DFT results

NiCo8B2Si4 [I-42m], neutral cobalt vacancy, 30-atom cell, from the pure elements
functional: DFT (PBEsol)
formation energy E_f: 1.43 eV

rubidium hexatitanate (Rb2Ti6O13) [C2/m], neutral oxygen vacancy (site 6 of 7), 42-atom cell, from the pure elements
functional: DFT-LDA
remark: doubtful: it includes the strain energy of another functional's geometry
formation energy E_f: 5.88 eV

Cd3Zn3STe5 [P1], neutral Cd vacancy (site 1 of 3), 24-atom cell, from the pure elements
functional: r2SCAN+SOC
remark: doubtful: it includes the strain energy of another functional's geometry
formation energy E_f: 2.49 eV

AuLaSTe [Pbcm], neutral gold vacancy, 32-atom cell, from the pure elements
functional: PET-OMat-S (machine-learned potential)
formation energy E_f: 0.19 eV